Calculated properties

When a nanosheet of orthorhombic Sn2MgO3 (space group Pmmn) (number of layers: 1) is calculated with rVV10, the cleavage energy Ecl is 0.3 J/m2.
We ran r2SCAN on a neutral Vac(In) center in hexagonal In2PdHf6 (space group P-62m) (calculated in a cell of 27 atoms) and found that its avg. 1NN radial relaxation around the defect (+ outward, − inward) is -0.137 Å and its largest displacement magnitude among host-lattice atoms is 0.422 Å.
We ran rMS-RPBEl on ThSi2-type YSi2 and found that its density of states within about 0.4 eV of the Fermi energy is 0.411 states/eV per atom.
When the (0001) hexagonal Zn3Mo surface (space group P6_3/mmc) (11.1-Å-thick slab) is calculated with r2SCAN+D3(BJ)-ATM, the calculated electronic band gap is 0.0 eV.
We ran PET-OMAD-S (machine-learned potential) on tetragonal AgPdCaSi2 (space group I-4m2) and found that its c44 is 49.04 GPa, its Poisson's ratio from the Hill-averaged bulk and shear moduli is 0.315, its longitudinal sound speed in the polycrystalline material is 5.154 km/s, its transverse wave speed cT in a polycrystalline solid is 2.681 km/s and its ΘD (elastic) is 342.9 K.
When orthorhombic Ni2WNbGe2 (space group Pmn2_1) is calculated with SevenNet-0 (machine-learned potential), the ΘD (elastic) is 256.5 K.
When the (110) surface of RbKNaSb (space group F-43m) (8.6 Å film) is calculated with HISS, the calculated electronic band gap is 0.8 eV.
We ran HSE06 on monoclinic AgMoZr6 (space group C2/m) and found that its density of states within about 0.2 eV of the Fermi energy is 0.822 states/eV per atom.
When the (100) tetragonal CuAg2Mg surface (space group I4/mmm) (4.0-Å-thick slab) is calculated with r2SCAN+D3(BJ), the specific surface energy is 1.3 J/m2.
When a nanosheet of trigonal ZrHf2S3Se3 (space group P31m) (2-layer) is calculated with mTASK, the directional harmonic mean hole mass ⟨1/mh*⟩⁻¹ is 0.258 m₀.
When tetragonal Pt3RhNb4 (space group P4/mmm) is calculated with HSE06, the density of states within about 0.4 eV of the Fermi energy is 0.515 states/eV per atom.
We ran r2SCAN+D3(BJ) on a nanosheet of monoclinic Sn2HfS4Se2 (space group C2/m) (3-layer) and found that its directional harmonic mean hole mass ⟨1/mh*⟩⁻¹ is 0.256 m₀.
When tetragonal NiYLa2 (space group P4mm) is calculated with PET-OMat-S (machine-learned potential), the c44 is 16.20 GPa, the Poisson's ratio from the Hill-averaged bulk and shear moduli is 0.303, the longitudinal sound speed in the polycrystalline material is 3.074 km/s, the transverse wave speed cT in a polycrystalline solid is 1.635 km/s and the ΘD (elastic) is 178.8 K.
We ran PBEsol on a (110) slab of RuMnNbTi (≈9 Å thick, Mn → Co substitution at the outermost Mn sites) and found that its workfunction is 4.5 eV.
When tetragonal NiCoRu (space group I4mm) is calculated with HSE06 (remark: doubtful), the net magnetization is 1.5 μ_B/atom.
We ran HSE06 on the (11-20) hexagonal HgCaO2 surface (space group P6_3/mmc) (7.1-Å-thick slab) and found that its ionization potential is 5.8 eV.